DFT results

According to DFT (PBEsol), CaGa2Te4 (space group P-42m) has a conduction-band effective mass of 0.15 m_0. At the PBEsol+U level, rhombohedral Al3CrHg2O8 (space group R-3m, no. 166) shows a conduction-band effective mass of 0.23 m_0.